Computed values

LaZn2GeN (Cmcm)
functional: AM05
computed band gap: 0.00 eV

W2C, (11-20) film, about 10 Å thick
functional: HSE06 hybrid DFT
density of states within about 0.2 eV of the Fermi level: 0.415 states/eV per atom

UMn4P2 (uranium manganese phosphide) (P42/mnm), (100) facet, d_slab = 7.0 Å
functional: DFT (PBEsol)
remark: doubtful
surface energy: 2.60 J/m2

ZrTi2SnS8 (P2/m), neutral Sn-on-Ti antisite (site 2 of 2), 24-atom cell
functional: rVV10
density of states within about 0.4 eV of the Fermi level: 0.194 states/eV per atom

intermetallic PdAl2, (110) slab, thickness of about 15 Å, with substitution of the outermost Al by Ga
functional: DFT (PBEsol)
work function: 4.54 eV

MoP2 (molybdenum phosphide) (Cmc21)
functional: r2SCAN+rVV10
density of states within about 0.4 eV of the Fermi level: 0.162 states/eV per atom

intermetallic Mg4La2PtCu (Amm2)
functional: r2SCAN meta-GGA
volume: 23.4 Å³/atom

HfO2 (hafnium oxide) (Pca21), scandium dopant on a hafnium site (Sc_Hf), site fraction 1/8
functional: r2SCAN meta-GGA
lattice constant a: 5.213 Å
lattice constant b: 5.048 Å
lattice constant c: 5.086 Å
mean distance from the doped site to its 7 nearest neighbours: 2.172 Å
change in volume per atom: 0.224 %

Zr2Ti3Si4 (zirconium titanium silicide) (P21/c), germanium dopant on a silicon site (Ge_Si) (next to 1 Si, 5 Ti and 3 Zr), site fraction 1/16
functional: r2SCAN meta-GGA
density of states within about 0.4 eV of the Fermi level: 0.583 states/eV per atom

intermetallic CaZr4Zn5 (P4/mmm)
functional: HSE06 hybrid DFT
density of states within about 0.2 eV of the Fermi level: 0.250 states/eV per atom

MgSc2O (magnesium scandium oxide) (R3m), (11-20) facet, d_slab = 8.0 Å
functional: DFT (PBEsol)
surface energy: 1.23 J/m2

VO2 (Cmcm), (110) surface, 14.0 Å film
functional: HSE06 hybrid DFT
electron affinity: 3.56 eV

intermetallic Sr4CaZn (P4/mmm)
functional: DFT (PBEsol)
energy of formation: -0.04 eV/atom

CaMgSc4O8 (calcium magnesium scandium oxide) (R3m)
functional: HSE06 hybrid DFT
computed widest gap near the Fermi level: 5.673 eV
computed gap between filled and empty levels: 5.673 eV

(110) intermetallic Sc4HfRu surface (P4/mmm), d_slab = 9.0 Å
functional: MS-B86bl
work function: 3.27 eV

(11-20) RbAmO2F2 surface (R-3m), d_slab = 8.5 Å
functional: HSE12s
net moment: 0.67 μB/atom